Relaxed structures from a DFT study of these cases:
- MoO2Cl2 adsorbed on bare β-Mo2N(001)
- the reaction MoO2Cl2 → MoO2Cl* + Cl* on bare β-Mo2N(001)

They can include metastable forms and reference structures, such as a clean host or a free molecule. Learned potentials proposed many of the starting structures, and made any amorphous part.

A slab (Cl2Mo65N32O2), relaxed in r2SCAN+rVV10 with the first 48 atoms held:
101
Lattice="12.0144 0 0 0 12.0144 0 0 0 25" pbc="T T F"
Mo 3.004 0 6
Mo 9.011 0 6
Mo 0 3.004 6
Mo 6.007 3.004 6
Mo 3.004 6.007 6
Mo 9.011 6.007 6
Mo 0 9.011 6
Mo 6.007 9.011 6
N 4.505 1.502 6.11
N 10.513 1.502 6.11
N 1.502 4.505 6.11
N 7.509 4.505 6.11
N 4.505 7.509 6.11
N 10.513 7.509 6.11
N 1.502 10.513 6.11
N 7.509 10.513 6.11
Mo 0 0 6.221
Mo 6.007 0 6.221
Mo 3.004 3.004 6.221
Mo 9.011 3.004 6.221
Mo 0 6.007 6.221
Mo 6.007 6.007 6.221
Mo 3.004 9.011 6.221
Mo 9.011 9.011 6.221
Mo 1.502 1.502 7.975
Mo 7.509 1.502 7.975
Mo 4.505 4.505 7.975
Mo 10.513 4.505 7.975
Mo 1.502 7.509 7.975
Mo 7.509 7.509 7.975
Mo 4.505 10.513 7.975
Mo 10.513 10.513 7.975
N 3.004 0 8.085
N 9.011 0 8.085
N 0 3.004 8.085
N 6.007 3.004 8.085
N 3.004 6.007 8.085
N 9.011 6.007 8.085
N 0 9.011 8.085
N 6.007 9.011 8.085
Mo 4.505 1.502 8.196
Mo 10.513 1.502 8.196
Mo 1.502 4.505 8.196
Mo 7.509 4.505 8.196
Mo 4.505 7.509 8.196
Mo 10.513 7.509 8.196
Mo 1.502 10.513 8.196
Mo 7.509 10.513 8.196
N 7.517 7.509 10.029
N 4.498 10.513 10.03
N 1.494 1.507 10.082
N 7.503 1.49 10.071
N 4.511 4.517 10.071
N 10.522 4.501 10.082
Mo 6.032 6.032 10.147
N 1.512 7.511 10.064
Mo 3.02 9.022 10.115
Mo 8.994 8.999 10.118
N 10.503 10.51 10.065
Mo 5.983 11.989 10.149
Mo 3.001 3.019 10.183
Mo 9.013 2.99 10.181
Mo 0.021 6.01 10.186
Mo 11.995 12.013 10.186
Mo 2.99 0.022 10.296
Mo 9.042 0.031 10.295
Mo 0 3.003 10.314
Mo 6.008 3.004 10.303
Mo 2.973 5.976 10.295
Mo 9.024 5.985 10.296
Mo -0.001 9.01 10.301
Mo 6.007 9.011 10.283
Mo 10.516 7.521 11.949
Mo 1.5 10.501 11.949
Mo 4.512 1.52 11.954
Mo 10.51 1.497 11.962
Mo 1.506 4.511 11.961
Mo 7.502 4.488 11.954
Mo 1.517 1.492 12.062
Mo 7.55 1.548 12.057
Mo 4.464 4.46 12.056
Mo 10.496 4.513 12.061
Mo 1.434 7.465 12.054
Mo 7.444 7.519 12.09
Mo 4.526 7.55 12.148
Mo 4.573 10.506 12.09
Mo 7.488 10.472 12.149
Mo 10.579 10.556 12.054
N 2.927 9.021 12.213
N 9.088 9.001 12.217
N 6.007 0.098 12.262
N 6.008 5.911 12.259
N 0.019 0.031 12.391
N 2.975 2.997 12.389
N 9.039 3.009 12.391
N 11.994 5.975 12.39
Mo 6.007 9.01 13.965
O 4.661 7.689 14.115
O 7.351 10.332 14.117
Cl 7.697 7.318 14.531
Cl 4.317 10.702 14.531

A slab (Cl2Mo65N32O2), relaxed in r2SCAN+rVV10 with the first 48 atoms held:
101
Lattice="12.0144 0 0 0 12.0144 0 0 0 25" pbc="T T F"
Mo 3.004 0 6
Mo 9.011 0 6
Mo 0 3.004 6
Mo 6.007 3.004 6
Mo 3.004 6.007 6
Mo 9.011 6.007 6
Mo 0 9.011 6
Mo 6.007 9.011 6
N 4.505 1.502 6.11
N 10.513 1.502 6.11
N 1.502 4.505 6.11
N 7.509 4.505 6.11
N 4.505 7.509 6.11
N 10.513 7.509 6.11
N 1.502 10.513 6.11
N 7.509 10.513 6.11
Mo 0 0 6.221
Mo 6.007 0 6.221
Mo 3.004 3.004 6.221
Mo 9.011 3.004 6.221
Mo 0 6.007 6.221
Mo 6.007 6.007 6.221
Mo 3.004 9.011 6.221
Mo 9.011 9.011 6.221
Mo 1.502 1.502 7.975
Mo 7.509 1.502 7.975
Mo 4.505 4.505 7.975
Mo 10.513 4.505 7.975
Mo 1.502 7.509 7.975
Mo 7.509 7.509 7.975
Mo 4.505 10.513 7.975
Mo 10.513 10.513 7.975
N 3.004 0 8.085
N 9.011 0 8.085
N 0 3.004 8.085
N 6.007 3.004 8.085
N 3.004 6.007 8.085
N 9.011 6.007 8.085
N 0 9.011 8.085
N 6.007 9.011 8.085
Mo 4.505 1.502 8.196
Mo 10.513 1.502 8.196
Mo 1.502 4.505 8.196
Mo 7.509 4.505 8.196
Mo 4.505 7.509 8.196
Mo 10.513 7.509 8.196
Mo 1.502 10.513 8.196
Mo 7.509 10.513 8.196
N 7.516 1.502 10.038
N 1.519 1.509 10.077
Mo 8.999 2.992 10.1
N 4.508 4.52 10.05
N 10.51 4.505 10.059
Mo 5.996 6.002 10.087
N 1.491 7.511 10.078
N 7.509 7.506 10.057
N 4.506 10.52 10.07
N 10.515 10.503 10.08
Mo 6.027 0.032 10.164
Mo 3.044 3.031 10.187
Mo 11.999 6.004 10.186
Mo 2.997 9.021 10.18
Mo 9.006 8.992 10.186
Mo 0.013 12.007 10.179
Mo 0.002 3.002 10.297
Mo 6.014 2.999 10.294
Mo 2.985 6.02 10.301
Mo 9.045 6.041 10.285
Mo 0.003 9.016 10.312
Mo 5.997 9.005 10.296
Mo 2.977 11.989 10.298
Mo 9.022 12.005 10.303
Mo 10.509 1.514 11.944
Mo 4.516 7.504 11.945
Mo 1.483 4.503 11.959
Mo 10.566 4.553 12.049
Mo 10.513 7.51 11.957
Mo 7.559 7.574 12.048
Mo 1.507 10.517 11.958
Mo 7.508 10.501 11.952
Mo 1.433 1.474 12.058
Mo 4.505 1.498 12.089
Mo 4.501 4.393 12.124
Mo 7.472 4.497 12.066
Mo 1.524 7.502 12.059
Mo 4.478 10.453 12.053
Mo 10.5 10.543 12.06
Mo 7.402 1.521 12.165
N 9.085 2.99 12.2
N 5.992 6.076 12.176
N 2.901 2.983 12.291
N 5.999 11.919 12.276
N 0.012 6.04 12.39
N 2.982 9.003 12.388
N 9.046 9.031 12.389
N 12.003 11.99 12.389
Mo 6.178 3.039 14.024
O 7.374 1.645 14.134
O 7.375 4.413 14.052
Cl 4.37 1.365 14.555
Cl 4.356 4.684 14.574

A slab (Cl2Mo65N32O2), relaxed in r2SCAN+rVV10 with the first 48 atoms held:
101
Lattice="12.0144 0 0 0 12.0144 0 0 0 25" pbc="T T F"
Mo 3.004 0 6
Mo 9.011 0 6
Mo 0 3.004 6
Mo 6.007 3.004 6
Mo 3.004 6.007 6
Mo 9.011 6.007 6
Mo 0 9.011 6
Mo 6.007 9.011 6
N 4.505 1.502 6.11
N 10.513 1.502 6.11
N 1.502 4.505 6.11
N 7.509 4.505 6.11
N 4.505 7.509 6.11
N 10.513 7.509 6.11
N 1.502 10.513 6.11
N 7.509 10.513 6.11
Mo 0 0 6.221
Mo 6.007 0 6.221
Mo 3.004 3.004 6.221
Mo 9.011 3.004 6.221
Mo 0 6.007 6.221
Mo 6.007 6.007 6.221
Mo 3.004 9.011 6.221
Mo 9.011 9.011 6.221
Mo 1.502 1.502 7.975
Mo 7.509 1.502 7.975
Mo 4.505 4.505 7.975
Mo 10.513 4.505 7.975
Mo 1.502 7.509 7.975
Mo 7.509 7.509 7.975
Mo 4.505 10.513 7.975
Mo 10.513 10.513 7.975
N 3.004 0 8.085
N 9.011 0 8.085
N 0 3.004 8.085
N 6.007 3.004 8.085
N 3.004 6.007 8.085
N 9.011 6.007 8.085
N 0 9.011 8.085
N 6.007 9.011 8.085
Mo 4.505 1.502 8.196
Mo 10.513 1.502 8.196
Mo 1.502 4.505 8.196
Mo 7.509 4.505 8.196
Mo 4.505 7.509 8.196
Mo 10.513 7.509 8.196
Mo 1.502 10.513 8.196
Mo 7.509 10.513 8.196
Mo 5.969 6.045 9.849
Mo 9.061 2.953 9.901
N 1.498 1.502 10.071
N 7.52 1.504 10.055
N 4.506 4.512 10.104
N 10.51 4.494 10.055
N 1.492 7.505 10.086
N 7.502 7.509 10.104
N 4.509 10.522 10.086
N 10.513 10.517 10.07
Mo 6.027 0.022 10.214
Mo 3.006 3.009 10.206
Mo 11.992 5.988 10.214
Mo 2.979 9.036 10.18
Mo 9.006 9.009 10.205
Mo 0.008 12.007 10.159
Mo 3.007 0.007 10.307
Mo 5.908 2.907 10.272
Mo 0.002 3.024 10.312
Mo 3.001 5.979 10.31
Mo 9.107 6.106 10.272
Mo 6.037 9.014 10.31
Mo 12.007 9.008 10.307
Mo 8.989 12.012 10.312
Mo 7.54 4.474 11.848
Mo 10.506 1.508 11.912
N 5.919 6.095 11.854
Mo 4.484 7.53 11.868
Mo 4.469 1.479 11.984
N 9.061 2.953 11.976
Mo 1.537 4.516 11.979
Mo 10.536 7.545 11.984
Mo 1.487 10.528 11.962
Mo 7.498 10.477 11.98
Mo 1.48 1.517 12.057
Mo 7.401 1.495 12.109
Mo 10.52 4.613 12.109
Mo 1.544 7.524 12.065
Mo 4.489 10.471 12.065
Mo 10.498 10.533 12.057
Mo 4.585 4.404 12.227
Mo 7.611 7.429 12.228
N 2.989 2.98 12.403
N 0.051 6.052 12.378
N 2.97 9.045 12.394
N 9.034 9.025 12.403
N 0.005 12.009 12.353
N 5.963 11.964 12.378
O 5.285 4.616 14.008
Mo 7.207 4.808 14.036
O 7.398 6.73 14.008
Cl 7.298 2.268 14.511
Cl 9.748 4.717 14.51

A slab (Cl2Mo65N32O2), relaxed in r2SCAN+rVV10 with the first 48 atoms held:
101
Lattice="12.0144 0 0 0 12.0144 0 0 0 25" pbc="T T F"
Mo 3.004 0 6
Mo 9.011 0 6
Mo 0 3.004 6
Mo 6.007 3.004 6
Mo 3.004 6.007 6
Mo 9.011 6.007 6
Mo 0 9.011 6
Mo 6.007 9.011 6
N 4.505 1.502 6.11
N 10.513 1.502 6.11
N 1.502 4.505 6.11
N 7.509 4.505 6.11
N 4.505 7.509 6.11
N 10.513 7.509 6.11
N 1.502 10.513 6.11
N 7.509 10.513 6.11
Mo 0 0 6.221
Mo 6.007 0 6.221
Mo 3.004 3.004 6.221
Mo 9.011 3.004 6.221
Mo 0 6.007 6.221
Mo 6.007 6.007 6.221
Mo 3.004 9.011 6.221
Mo 9.011 9.011 6.221
Mo 1.502 1.502 7.975
Mo 7.509 1.502 7.975
Mo 4.505 4.505 7.975
Mo 10.513 4.505 7.975
Mo 1.502 7.509 7.975
Mo 7.509 7.509 7.975
Mo 4.505 10.513 7.975
Mo 10.513 10.513 7.975
N 3.004 0 8.085
N 9.011 0 8.085
N 0 3.004 8.085
N 6.007 3.004 8.085
N 3.004 6.007 8.085
N 9.011 6.007 8.085
N 0 9.011 8.085
N 6.007 9.011 8.085
Mo 4.505 1.502 8.196
Mo 10.513 1.502 8.196
Mo 1.502 4.505 8.196
Mo 7.509 4.505 8.196
Mo 4.505 7.509 8.196
Mo 10.513 7.509 8.196
Mo 1.502 10.513 8.196
Mo 7.509 10.513 8.196
N 7.503 1.508 10.046
N 10.519 10.507 10.046
Mo 6.033 0.024 10.131
N 1.496 1.502 10.06
Mo 8.989 2.981 10.115
N 4.5 4.51 10.078
N 10.513 4.499 10.059
N 1.506 7.502 10.078
N 7.508 7.515 10.061
Mo 9.034 9.036 10.128
N 4.511 10.512 10.061
Mo 11.992 11.992 10.119
Mo 2.988 3.007 10.183
Mo 0.003 5.991 10.183
Mo 6.003 6.022 10.182
Mo 3.018 9.005 10.181
Mo 3.003 0 10.289
Mo 9.011 0 10.316
Mo 0.034 3.038 10.284
Mo 6.001 3.01 10.311
Mo 3.005 6.008 10.312
Mo 9.011 6.007 10.289
Mo 0.007 9.005 10.31
Mo 5.973 8.977 10.286
Mo 4.498 1.495 11.949
Mo 7.519 4.51 11.948
Mo 10.506 7.503 11.949
Mo 1.508 10.521 11.948
Mo 1.569 1.536 12.045
Mo 10.518 1.509 12.023
Mo 1.504 4.508 11.955
Mo 10.548 4.575 12.045
Mo 7.482 7.441 12.046
Mo 4.506 7.51 11.955
Mo 4.44 10.486 12.045
Mo 7.502 10.504 12.028
Mo 4.533 4.483 12.059
Mo 1.48 7.537 12.058
N 5.932 0.001 12.233
Mo 7.582 1.412 12.211
N 9.008 3.075 12.209
N 9.013 8.936 12.227
Mo 10.429 10.591 12.211
N 0.073 12.012 12.215
N 3.019 3.031 12.388
N 0.029 6.025 12.388
N 5.984 5.994 12.387
N 2.992 8.988 12.387
Mo 9.015 0.004 14.008
O 7.679 1.336 14.172
O 10.349 10.685 14.172
Cl 10.697 1.689 14.477
Cl 7.333 10.334 14.485

A slab (Cl2Mo65N32O2), relaxed in r2SCAN+rVV10 with the first 48 atoms held:
101
Lattice="12.0144 0 0 0 12.0144 0 0 0 25" pbc="T T F"
Mo 3.004 0 6
Mo 9.011 0 6
Mo 0 3.004 6
Mo 6.007 3.004 6
Mo 3.004 6.007 6
Mo 9.011 6.007 6
Mo 0 9.011 6
Mo 6.007 9.011 6
N 4.505 1.502 6.11
N 10.513 1.502 6.11
N 1.502 4.505 6.11
N 7.509 4.505 6.11
N 4.505 7.509 6.11
N 10.513 7.509 6.11
N 1.502 10.513 6.11
N 7.509 10.513 6.11
Mo 0 0 6.221
Mo 6.007 0 6.221
Mo 3.004 3.004 6.221
Mo 9.011 3.004 6.221
Mo 0 6.007 6.221
Mo 6.007 6.007 6.221
Mo 3.004 9.011 6.221
Mo 9.011 9.011 6.221
Mo 1.502 1.502 7.975
Mo 7.509 1.502 7.975
Mo 4.505 4.505 7.975
Mo 10.513 4.505 7.975
Mo 1.502 7.509 7.975
Mo 7.509 7.509 7.975
Mo 4.505 10.513 7.975
Mo 10.513 10.513 7.975
N 3.004 0 8.085
N 9.011 0 8.085
N 0 3.004 8.085
N 6.007 3.004 8.085
N 3.004 6.007 8.085
N 9.011 6.007 8.085
N 0 9.011 8.085
N 6.007 9.011 8.085
Mo 4.505 1.502 8.196
Mo 10.513 1.502 8.196
Mo 1.502 4.505 8.196
Mo 7.509 4.505 8.196
Mo 4.505 7.509 8.196
Mo 10.513 7.509 8.196
Mo 1.502 10.513 8.196
Mo 7.509 10.513 8.196
N 7.509 1.496 10.035
Mo 6.025 0.015 10.118
N 1.504 1.5 10.056
Mo 3.006 3.011 10.078
Mo 8.982 2.985 10.149
N 4.489 4.501 10.053
N 10.503 4.503 10.067
N 1.496 7.515 10.078
N 7.501 7.492 10.077
N 4.505 10.514 10.06
N 10.521 10.51 10.079
Mo 0.02 0.006 10.187
Mo 5.978 5.968 10.188
Mo 12.001 6.01 10.183
Mo 3.005 9.023 10.184
Mo 9.02 8.999 10.179
Mo 0.003 3.011 10.295
Mo 6.01 2.996 10.293
Mo 2.994 6.027 10.298
Mo 9.036 6.033 10.295
Mo 6.008 9.008 10.295
Mo 12.011 9.009 10.31
Mo 2.969 11.98 10.284
Mo 9.018 12 10.3
Mo 1.51 4.493 11.942
Mo 7.501 10.509 11.946
Mo 1.429 1.452 12.048
Mo 10.517 1.506 11.951
Mo 4.508 7.531 11.957
Mo 10.509 7.504 11.954
Mo 1.502 10.512 11.955
Mo 4.464 10.47 12.048
Mo 4.506 1.547 12.068
Mo 4.631 4.523 12.125
Mo 7.518 4.498 12.087
Mo 10.579 4.54 12.052
Mo 1.514 7.491 12.058
Mo 7.54 7.571 12.058
Mo 10.482 10.525 12.06
Mo 7.462 1.583 12.164
N 2.938 3.019 12.164
N 6.02 11.933 12.226
N 9.097 3.006 12.252
N 6.033 6.114 12.296
N 0.015 6.032 12.388
N 2.976 9.005 12.387
N 9.036 9.019 12.388
N 11.991 11.978 12.389
Mo 5.97 2.836 14.024
O 4.592 1.644 14.054
O 7.362 1.637 14.134
Cl 7.657 4.632 14.553
Cl 4.33 4.662 14.573
